monoclinic HfO<sub>2</sub> in P2<sub>1</sub>/c, monoclinic, F-on-O substitution paired with a Ti-on-Hf substitution, charge -1, spin 1, on the O site with 3 Hf at a mean 2.08 Å, about C1 symmetry, nucleus: Ti with 6 O at 2.13 to 2.34 Å and 1 F at 2.22 Å, part of the defect and with the most spin | HSE (remark: not checked against measurements) | C<sub>Q</sub>(⁴⁷Ti): 18.7 MHz | EFG asymmetry parameter η: 0.18
ordered Hf<sub>0.5</sub>Zr<sub>0.5</sub>O<sub>2</sub> in Pc, monoclinic, Ti-on-Hf substitution paired with a H interstitial, polar orthorhombic phase, Hf and Zr in alternate (001) planes, charge 0, spin 1/2, about C1 symmetry, nucleus: Ti with 7 O at 2.08 to 2.36 Å and 1 H at 2.30 Å, part of the defect and with the most spin | r2SCAN on HSE06 geometries (remark: not checked against measurements) | C<sub>Q</sub>(⁴⁷Ti): 52.4 MHz
rutile TiO<sub>2</sub> in P4<sub>2</sub>/mnm, tetragonal, Cr-on-Ti substitution, charge 0, spin 1, about C2 symmetry, nucleus: Ti with 6 O at 1.92 to 2.05 Å, 3.52 Å from the atom with the most spin, mean of 4 alike | DD-PBE0 on HSE06 geometries (remark: not checked against measurements) | C<sub>Q</sub>(⁴⁷Ti): -18.5 MHz
tetragonal SrTiO<sub>3</sub> in I4/mcm, tetragonal, Os-on-Ti substitution, charge +2, spin 1, about C1 symmetry, nucleus: Ti with 6 O at 1.88 to 2.01 Å, 3.94 Å from the atom with the most spin | HSE (remark: not checked against measurements; some of the distortion may be the host's own) | C<sub>Q</sub>(⁴⁷Ti): 9.70 MHz | EFG asymmetry parameter η: 0.87
AlN, Be-on-Al substitution paired with a Ti-on-Al substitution, charge -1, spin 1/2, about Cs symmetry, nucleus: Ti with 5 N at 1.91 to 2.74 Å, part of the defect and with the most spin | HSE (remark: not checked against measurements) | C<sub>Q</sub>(⁴⁷Ti): 31.1 MHz | EFG asymmetry parameter η: 0.81